Calculations on the (11-21) surface of Ca3Mg3In2Ga (space group P-62m) (ending in Mg over Ga) with r2SCAN meta-GGA yield a work function φ of 3.67 eV. With r2SCAN meta-GGA, we obtain for the C14 Laves phase ErOs₂(0001) surface (outermost layer a half-occupied layer of Os, subsurface Er) a work function φ of 2.77 eV. With r2SCAN meta-GGA, we obtain for the cubic silver chromium sulfide AgCr₂S₄(111) surface (space group Fd-3m) (outermost layer a half-occupied layer of Cr, subsurface Ag) a work function φ of 4.74 eV. With r2SCAN meta-GGA, we obtain for the rhombohedral Y₂Co₁₇(11-20) surface (outermost layer a half-occupied layer of Co, subsurface Y₂Co₅) a work function φ of 3.84 eV. Calculations on the (10-11) surface of Sr2CaAg2Al7 (space group R-3m) (ending in half a plane of Ca over Al) with r2SCAN meta-GGA yield a work function φ of 2.74 eV. Calculations on the orthorhombic strontium rhodium platinum boride Sr₂Rh₄PtB₄(111) surface (space group Fmmm) (outermost layer a half-occupied layer of Rh, subsurface Sr) with r2SCAN meta-GGA yield a work function φ of 3.04 eV. Calculations on the (010) face of monoclinic BaMgIn₁₁ intermetallic (space group C2/m) (outermost layer BaMgIn, subsurface 2 In) with r2SCAN meta-GGA yield a work function φ of 3.01 eV. With r2SCAN meta-GGA, we obtain for the (101) face of tetragonal CoIr₄ intermetallic (space group I4/m) (outermost layer Ir, subsurface Ir, Ir and Ir) a work function φ of 5.20 eV. Calculations on the orthorhombic lanthanum nickel germanide La₃Ni₄Ge₄(010) surface (space group Immm) (outermost layer La₃Ni₄Ge₄, subsurface La₃Ni₄Ge₄) with r2SCAN meta-GGA yield a work function φ of 3.61 eV. With r2SCAN meta-GGA, we obtain for the (011) face of orthorhombic Hf₃Mn₂Ga₆ intermetallic (space group Pmmn) (outermost layer 2 Mn, subsurface Ga and HfGa) a work function φ of 4.15 eV. Calculations on the (001) surface of YbPdIn2 (space group Cmcm) (ending in In over YbPd) with r2SCAN meta-GGA yield a work function φ of 4.15 eV. Calculations on the (001) face of orthorhombic NiPt₃ intermetallic (space group Cmmm) (outermost layer 2 Pt, subsurface NiPt) with r2SCAN meta-GGA yield a work function φ of 5.09 eV. With r2SCAN meta-GGA, we obtain for the orthorhombic lanthanum platinum aluminum silicide La₂Pt₃Al₄Si₂(010) surface (space group Cmmm) (outermost layer a half-occupied layer of La, subsurface Pt) a work function φ of 2.04 eV. Calculations on the orthorhombic LaCo₂AsN(001) surface (space group Cmcm) (outermost layer a half-occupied layer of LaAs, subsurface Co) with r2SCAN meta-GGA yield a work function φ of 3.02 eV. With r2SCAN meta-GGA, we obtain for the cubic manganese gold nitride Mn₃AuN(111) surface (space group Pm-3m) (outermost layer a half-occupied layer of N, subsurface Mn₃Au) a work function φ of 4.60 eV. Calculations on the (111) face of cubic UV₂Al₂₀ intermetallic (space group Fd-3m) (outermost layer U, subsurface 3 Al) with r2SCAN meta-GGA yield a work function φ of 3.85 eV. With r2SCAN meta-GGA, we obtain for the trigonal bismuth zinc fluoride BiZnF₆(10-11) surface (space group P-31c) (outermost layer F, subsurface F, F and Bi) a work function φ of 8.57 eV. Calculations on the (001) face of monoclinic SrAu₂Al₃ intermetallic (space group C2/m) (outermost layer Al, subsurface Al and Au) with r2SCAN meta-GGA yield a work function φ of 4.23 eV. Calculations on the hexagonal lanthanum rhodium silicide LaRh₃Si₂(10-10) surface (space group P6/mmm) (outermost layer Si, subsurface 2 Rh) with r2SCAN meta-GGA yield a work function φ of 4.72 eV. Calculations on the (100) surface of SrAgGa6 (space group P4/mmm) (ending in SrAgGa2 over 4 Ga) with r2SCAN meta-GGA yield a work function φ of 3.69 eV. Calculations on the trigonal lanthanum gallium tantalum oxide La₃Ga₅TaO₁₄(10-10) surface (space group P321) (outermost layer Ga, subsurface O) with r2SCAN meta-GGA yield a work function φ of 5.28 eV. Calculations on the (0001) surface of Y3NiAl3Ge2 (space group P-62m) (ending in Y3Ni over Al3Ge2) with r2SCAN meta-GGA yield a work function φ of 3.45 eV. With r2SCAN meta-GGA, we obtain for the rhombohedral barium manganese scandium oxide Ba₄Mn₃ScO₁₂(01-12) surface (space group R-3m) (outermost layer BaO, subsurface BaO) a work function φ of 3.64 eV. With r2SCAN meta-GGA, we obtain for the tetragonal niobium phosphide Nb₃P(110) surface (space group I-4) (outermost layer Nb, subsurface Nb, Nb and P) a work function φ of 3.51 eV. With r2SCAN meta-GGA, we obtain for the (100) face of orthorhombic CaAuIn intermetallic (space group Pnma) (outermost layer Ca, subsurface In) a work function φ of 2.79 eV. With r2SCAN meta-GGA, we obtain for the hexagonal terbium cobalt boride Tb₃Co₁₁B₄(10-10) surface (space group P6/mmm) (outermost layer CoB₂, subsurface 6 Co) a work function φ of 5.16 eV. Calculations on the hexagonal calcium zinc silicide CaZnSi(10-10) surface (space group P6₃/mmc) (outermost layer ZnSi, subsurface ZnSi) with r2SCAN meta-GGA yield a work function φ of 4.78 eV. Calculations on the (30-2) surface of La4IrO7 (space group C2/m) (ending in 2 O (out of La2IrO7) over La, La2IrO5 (out of La2IrO7) and La) with r2SCAN meta-GGA yield a work function φ of 3.12 eV. With r2SCAN meta-GGA, we obtain for the (21-30) face of hexagonal Sr₂Pt₃In₄ intermetallic (space group P-62m) (outermost layer In, subsurface In (out of PtIn₂), Pt, Pt (out of PtIn), In, SrIn (out of SrPtIn), SrPt (out of SrPtIn), In, Pt (out of Sr₂Pt) and Sr) a work function φ of 3.34 eV. With r2SCAN meta-GGA, we obtain for the hexagonal magnesium manganese ruthenium arsenide MgMn₃Ru₃As₄(10-11) surface (space group P-6m2) (outermost layer Mg, subsurface Mn) a work function φ of 3.69 eV. Calculations on the monoclinic barium gallium silicide Ba₃Ga₄Si₂(20-1) surface (space group C2/m) (outermost layer Ga, subsurface Ga) with r2SCAN meta-GGA yield a work function φ of 3.32 eV. Calculations on the (001) surface of SrCu2GeSi (space group I4mm) (ending in half a plane of Sr over Si) with r2SCAN meta-GGA yield a work function φ of 2.21 eV.